Simulation summary

triclinic NiAl₇ (P1̄, No. 2) by PBEsol → a-axis lattice constant 2.822 angstrom, unit-cell edge length b 4.767 angstrom, lattice parameter c 9.067 angstrom
hexagonal Pt₂CdSn (P6̄m2, No. 187) by PBE → a-axis lattice constant 4.145 angstrom, lattice parameter c 5.603 angstrom
trigonal Cu₄InGa₃O₈ (P3̄m1, No. 164), chlorine replacing oxygen (site 3 of 4), 12.5% Cl doping by PBEsol → a-axis lattice constant 3.048 angstrom, lattice parameter c 24.53 angstrom, average distance from the impurity site to its closest neighbour 2.090 angstrom, ΔV/V (per-atom volumes) 6.696 %
cubic HgTe (F4̄3m, No. 216), copper replacing mercury, substitution level 1/16 by r²SCAN → a-axis lattice constant 6.519 angstrom, ⟨d⟩ from the doped site to its 4 NNs 2.579 angstrom, ΔV/V (per-atom volumes) -2.522 %
hexagonal BaAlBO₃F₂ (P6̄2c, No. 190), lanthanum replacing barium, 25% La doping by r²SCAN → a-axis lattice constant 4.877 angstrom, lattice parameter c 9.256 angstrom, ⟨d⟩ from the doped site to its 12 NNs 2.826 angstrom, ΔV/V (per-atom volumes) -1.414 %
tetragonal Mg₃CdO₄ (P4/mmm, No. 123), at a (001) biaxial strain of -1% by PBEsol → a-axis lattice constant 4.352 angstrom, lattice parameter c 4.431 angstrom
trigonal PbGe (P3m1, No. 156), antimony replacing lead (site 1 of 3), substitution level 1/12 by PBEsol → a-axis lattice constant 3.894 angstrom, lattice parameter c 11.89 angstrom, ⟨d⟩ from the doped site to its 13 NNs 3.523 angstrom, ΔV/V (per-atom volumes) -0.832 %
tetragonal Na₂CaOF₂ (P4/mmm, No. 123), lanthanum replacing calcium, at a (001) biaxial strain of +1% (ordered structure's axes), site fraction 1/4 by PBEsol → a-axis lattice constant 4.693 angstrom, lattice parameter c 4.621 angstrom, ⟨d⟩ from the doped site to its 6 NNs 2.355 angstrom, ΔV/V (per-atom volumes) 1.793 %
tetragonal YSc₂InN₄ (I4/mmm, No. 139), calcium replacing scandium, substitution level 1/8 by PBE → a-axis lattice constant 4.707 angstrom, lattice parameter c 9.376 angstrom, ⟨d⟩ from the doped site to its 6 NNs 2.464 angstrom, ΔV/V (per-atom volumes) 1.427 %
orthorhombic HfTi₃N₂ (Amm2, No. 38), tin replacing titanium (site 2 of 2), 16.7% Sn doping by r²SCAN → a-axis lattice constant 3.091 angstrom, unit-cell edge length b 6.895 angstrom, lattice parameter c 7.690 angstrom, ⟨d⟩ from the doped site to its 3 NNs 2.438 angstrom, ΔV/V (per-atom volumes) 4.046 %
In2Ga2Se3Te (P3m1), Cd substituting for Ga (next to 1 In and 3 Se), 1 in 8 by PBE+D3(BJ) → a-axis lattice constant 4.016 angstrom, lattice parameter c 16.13 angstrom, ⟨d⟩ from the doped site to its 4 NNs 2.677 angstrom, ΔV/V (per-atom volumes) -0.059 %
orthorhombic Au₂O₃ (Fdd2, No. 43), nitrogen replacing oxygen (2-fold site), substitution level 1/18 by PBEsol → a-axis lattice constant 10.51 angstrom, unit-cell edge length b 12.84 angstrom, lattice parameter c 3.919 angstrom, ⟨d⟩ from the doped site to its 2 NNs 1.949 angstrom, ΔV/V (per-atom volumes) 0.434 %